Computed values

compound, system, functional, remark, result
amorphous Ga-Zn mixed oxide with a molar Ga-to-Zn ratio of 1:5, "Zn atom (bonded to 4 O; 3.83 Å from the defect) at interstitial H (charge +1; as a hydroxyl; nearest metals Zn at 2.5 Å, Zn at 2.5 Å, Ga at 2.7 Å, Zn at 2.9 Å and Zn at 3.3 Å)", LAK on r²SCAN geometries, "such values missed their lab check; a learned potential made the glass; the sign means little, as η is near 1", nuclear quadrupole coupling constant C_Q of ⁶⁷Zn -18.0 MHz
amorphous In-Ga-Zn oxide (In:Ga:Zn = 1:1:4), "Zn atom (bonded to 3 O and 1 H; to 4 O without the defect; 2.00 Å from the defect) at an O vacancy holding two H (charge +2; as one H on metal and a hydroxyl; the missing O was bonded to 2 In and 2 Zn; nearest metals In at 1.9 Å, Zn at 2.1 Å, Zn at 2.2 Å, Ga at 3.1 Å and In at 3.2 Å)", r2SCAN, such values missed their lab check; a learned potential made the glass, nuclear quadrupole coupling constant C_Q of ⁶⁷Zn 37.7 MHz; EFG asymmetry parameter η 0.16
a-In–Ga–Zn–O with cation ratio In:Ga:Zn = 1:1:2, "Zn atom (bonded to 4 O; 3.97 Å from the defect) at interstitial H (charge +1; as a hydroxyl; nearest metals Ga at 2.5 Å, Zn at 2.6 Å, Ga at 2.7 Å, In at 2.7 Å and In at 2.8 Å)", LAK on r²SCAN geometries, such values missed their lab check; a learned potential made the glass; includes a lasting rearrangement of the glass, nuclear quadrupole coupling constant C_Q of ⁶⁷Zn 20.1 MHz
amorphous Ga-Zn mixed oxide with a molar Ga-to-Zn ratio of 1:2, "Zn atom (bonded to 4 O at 1.95 to 2.04 Å), pristine, quenched model 7", HSE06 on r²SCAN geometries, such values missed their lab check; a learned potential made the glass, nuclear quadrupole coupling constant C_Q of ⁶⁷Zn 20.2 MHz
amorphous In-Ga-Zn oxide (In:Ga:Zn = 4:1:1), "Zn atom (bonded to 4 O; to 5 O without the defect; 2.39 Å from the defect) at an O vacancy (charge 0; the missing O was bonded to 3 In and 2 Zn; nearest metals In at 1.5 Å, In at 2.3 Å, In at 2.4 Å, Zn at 2.4 Å and Zn at 2.5 Å)", HSE06 on r²SCAN geometries, such values missed their lab check; a learned potential made the glass, nuclear quadrupole coupling constant C_Q of ⁶⁷Zn 19.0 MHz
amorphous In-Zn mixed oxide with a molar In-to-Zn ratio of 1:5, "Zn atom (bonded to 4 O; 2.35 Å from the defect) at interstitial H (charge +1; as a hydroxyl; nearest metals Zn at 2.3 Å, Zn at 2.4 Å, Zn at 2.5 Å, Zn at 2.6 Å and Zn at 3.1 Å)", HSE06 on r²SCAN geometries, such values missed their lab check; a learned potential made the glass, nuclear quadrupole coupling constant C_Q of ⁶⁷Zn 20.7 MHz
amorphous In-Zn mixed oxide with a molar In-to-Zn ratio of 1:3, "Zn atom (bonded to 4 O; 2.61 Å from the defect) at interstitial H (charge -1; as a hydroxyl; nearest metals Zn at 2.5 Å, Zn at 2.6 Å, Zn at 2.7 Å, Zn at 2.7 Å and In at 2.9 Å)", HSE06 on r²SCAN geometries, "such values missed their lab check; a learned potential made the glass; it may ionize in a larger cell; metals trap two of the electrons, and in HSE06 such forms are almost never as stable as charge +1; includes a lasting rearrangement of the glass", nuclear quadrupole coupling constant C_Q of ⁶⁷Zn 28.2 MHz
amorphous In-Zn mixed oxide with a molar In-to-Zn ratio of 1:2, "Zn atom (bonded to 4 O at 1.94 to 2.08 Å), pristine, quenched model 5", HSE06 on r²SCAN geometries, such values missed their lab check; a learned potential made the glass, nuclear quadrupole coupling constant C_Q of ⁶⁷Zn 21.1 MHz